Computed values

Formula & Symmetry & Theory & Magnetisation [T] \\
\hline
C₁₅H₁₅CuNO₅ & #4 & r²SCAN+rVV10 & 0.035 \\